Crystal & Symmetry & Case & Theory & Lattice parameter a [angstrom] & c lattice constant [angstrom] & Average distance from the dopant site to its 8 nearest neighbors [angstrom] & Relative variation of the volume per atom [%] \\
\hline
rhombohedral In$_{6}$Sn & #148 & Sn-site Pb, site fraction 1/5 & PBEsol & 14.11 & 3.179 & 3.315 & 0.362 \\